Task: estimate the DFT-r2SCAN result for spinel FeRh2S4.
Answer: volume 17.3 Å³ per atom

Q: What does DFT-r2SCAN give for CuPtWO6 (space group Pc) (remark: without LO-TO splitting)?
A: The highest zone-center phonon is 873 cm⁻¹.

Q: What does r²SCAN + SOC give for p-type carriers in LaYCu2O4 (space group P-3m1)?
A: The Seebeck coefficient at 600 K (doping 1e+18 per cm³) is 870 μV/K, the Seebeck coefficient at 600 K (doping 1e+19 per cm³) is 671 μV/K, the Seebeck coefficient at 600 K (doping 1e+20 per cm³) is 473 μV/K and the Seebeck coefficient at 600 K (doping 1e+21 per cm³) is 276 μV/K.

Q: What does r²SCAN and r²SCAN+rVV10 give for TeSe (space group P1) (remark: signs depend on the cell's orientation)?
A: The ions' part of the Pockels coefficient (r11) is -9.49 pm/V, the ions' part of the Pockels coefficient (r62) is 2.20 pm/V, the ions' part of the Pockels coefficient (r21) is 0.73 pm/V, the ions' part of the Pockels coefficient (r22) is 3.77 pm/V, the ions' part of the Pockels coefficient (r63) is -2.64 pm/V and the ions' part of the Pockels coefficient (r23) is -2.32 pm/V.

Task: estimate the HSE06 + SOC result for electrons as charge carriers in TaVO5 (space group Pnma).
Answer: highest power factor over relaxation time (with a coefficient of at least 100 microvolt per K, 300 K) 4.2 ×10¹⁰ W/(m K² s)

Task: estimate the PBEsol+U result for pyrochlore Hg2Mn2SF6 (remark: has imaginary modes).
Answer: electronic permittivity 3.92, ionic permittivity 20.0, refractive index 1.98, birefringence 0.000, reflectance below the gap 0.108 and electronic polarisability 19.5 Å³ per formula unit

Task: estimate the HSE06 + SOC result for holes in Na4BeAlSi4O12Cl (space group I-4) (remark: The holes are so heavy that they may hop rather than move in bands, which the calculation assumes).
Answer: Seebeck coefficient at 300 K (doping 1e+18 per cm³) 785 μV/K, Seebeck coefficient at 300 K (doping 1e+19 per cm³) 586 μV/K, Seebeck coefficient at 300 K (doping 1e+20 per cm³) 388 μV/K and Seebeck coefficient at 300 K (doping 1e+21 per cm³) 186 μV/K

Task: estimate the r²SCAN+rVV10 result for Zn2GeTe4 (space group I-42m).
Answer: formation energy -0.31 eV per atom